Formula; Symmetry; Case; Theory; Remark; Formation energy E_f [eV]
Hf3Rh2In3; P31m; neutral In vacancy defect (VIn), 48-atom simulation cell, with respect to the elemental phases; MACE-MPA-0 (machine-learned potential); -; 1.8
NiSn2; Fm-3m; neutral interstitial Ni (Ni_{i}), 24-atom simulation cell, Ni-rich chemical potentials; r²SCAN; -; 1.4
In6AlSb7; Imm2; neutral Sb vacancy defect (VSb) (site 1 of 4), 28-atom simulation cell, with respect to the elemental phases; mBEEF; doubtful: it includes the strain energy of another functional's geometry; 2.5
In3GaAl2As6; Cm; neutral Al-on-As antisite defect (AlAs) (next to 1 Al and 3 In), 36-atom simulation cell, with respect to the elemental phases; MACE-MPA-0 (machine-learned potential); -; 1.8
Ge6SSeTe4; P1; neutral Ge vacancy defect (VGe) (next to 1 S and 5 Te), 24-atom simulation cell, with respect to the elemental phases; r²SCAN; -; 0.4
Ga3AlAs4; P3m1; neutral As-on-Ga antisite defect (AsGa) (site 2 of 6), 48-atom simulation cell, with respect to the elemental phases; OFR2; doubtful: it includes the strain energy of another functional's geometry; 2.1
CoC4N2H8O4; C2/m; neutral interstitial H (H_{i}), 38-atom simulation cell, with respect to the elemental phases; r²SCAN; doubtful: it includes the strain energy of another functional's geometry; 1.1
Ni7B3; P63mc; neutral C in an interstitial position (C_{i}), 40-atom simulation cell, Ni-rich chemical potentials; r2SCAN+rVV10; -; 2.3
WMoGe2Si2; P4/mmm; neutral Mo vacancy defect (VMo), 24-atom simulation cell, with respect to the elemental phases; MACE-MPA-0 (machine-learned potential); -; 2.4
V2Pd; Fd-3m; neutral N in an interstitial position (N_{i}), 24-atom simulation cell, Pd-rich chemical potentials; r²SCAN; -; 0.1
Ga5Al2PAs6; I-4m2; neutral P interstitial, 28-atom cell, from the pure elements; r²SCAN; -; 3.1
Mg2STe; R3m; neutral Te vacancy, 64-atom cell, from the pure elements; HSE06; doubtful: it includes the strain energy of another functional's geometry; 3.0
SrBeSbH; P3m1; neutral Sr vacancy, 72-atom cell, from the pure elements; GGA-PBEsol; doubtful; 4.9
CsCuS; Cmcm; neutral Cu vacancy defect (VCu), 36-atom simulation cell, with respect to the elemental phases; LDA; doubtful: it includes the strain energy of another functional's geometry; 1.3
La4SnSbSe2; P2/m; neutral Sb vacancy defect (VSb), 32-atom simulation cell, with respect to the elemental phases; HSE06; doubtful: it includes the strain energy of another functional's geometry; 3.7
GaAl6PAs6; R3m; neutral As vacancy defect (VAs) (site 2 of 6), 42-atom simulation cell, with respect to the elemental phases; MACE-MPA-0 (machine-learned potential); -; 3.4
GeSiC; P-3m1; neutral Si-on-C antisite defect (SiC), 24-atom simulation cell, with respect to the elemental phases; HSE06; doubtful: it includes the strain energy of another functional's geometry; -0.6
Hf6CN2; P-31m; neutral H interstitial, 27-atom cell, from the pure elements; PET-OMAD-S (machine-learned potential); -; -0.9
TiV3C2P2; P3m1; neutral vanadium vacancy defect (Va_{V}) (site 2 of 3), 32-atom simulation cell, with respect to the elemental phases; r2SCAN+D3(BJ); -; 4.5
Pt8Au; I4/mmm; neutral Au-on-Pt antisite defect (AuPt) (next to 2 Au and 10 Pt), 27-atom simulation cell, Pt-rich chemical potentials; MACE-MPA-0 (machine-learned potential); -; -0.1
AcFBrI; -; neutral I-on-Br antisite defect (IBr) in a sheet, 36-atom simulation cell, with respect to the elemental phases; vdW-DF2; doubtful: it includes the strain energy of another functional's geometry; 0.6
As2SSe2; P-1; neutral Li in an interstitial position (Li_{i}), 50-atom simulation cell, with respect to the elemental phases; r2SCAN+D3(BJ); doubtful: it includes the strain energy of another functional's geometry; -1.4
MgSn5; P-62m; neutral Sn vacancy defect (VSn) (next to 2 Mg and 10 Sn), 36-atom simulation cell, Mg-rich chemical potentials; r²SCAN; doubtful: the cells may differ in a second way, such as a distortion that only some of them made, so their differences needn't come from the stated change; 0.3
Au4Ag7Sb; C2/m; neutral Ag vacancy defect (VAg) (site 1 of 4), 36-atom simulation cell, with respect to the elemental phases; GGA-PBEsol; -; 0.9